bare W(110), surface W atom (bonded to 10 W, and to 2 Cl of the adsorbate; 0.1 Å above the adsorbate-free surface's top heavy atom) beside reacted PCl3 (split into P (on W) and 3 × Cl (on W)), coverage 0.88 per nm²
functional: r2SCAN on r2SCAN+rVV10 geometries
remark: other products may be lower
ground-state q_Bader(W): 0.25 e
W Bader charge (core-hole state, incl. hole charge): -0.28 e